First-principles data

PBE predicts that CuAu-ordered In₀.₅Ga₀.₅Sb has a ΔE_mix vs. F4̄3m GaSb and F4̄3m InSb of 14.32 meV/atom.
r²SCANh gives ordered In₀.₂₅Ga₀.₇₅Sb in P4̄3m (remark: doubtful: it includes the strain energy of another functional's geometry) a ΔE_mix vs. F4̄3m GaSb and F4̄3m InSb of 14.99 meV/atom.